DFT results

Mg3HfZr2N6 (C2/m) by PBEsol -> hole mass (harmonic mean over directions) 0.477 m_e, shear modulus (Hill average) 134.8 GPa, Young's modulus (Hill average) 327.4 GPa, highest zone-centre vibration of the computed cell 634.4 cm⁻¹, energy of mixing from MgHfN2 and MgZrN2 in the R-3m structure 0.964 meV/atom, Poisson's ratio (Hill average) 0.215
B1 magnesium selenide by HSE06 -> hole mass (harmonic mean over directions) 0.367 m_e, shear modulus (Hill average) 45.47 GPa, Young's modulus (Hill average) 111.0 GPa, elastic constant C11 125.2 GPa, elastic constant C12 36.87 GPa, elastic constant C44 46.37 GPa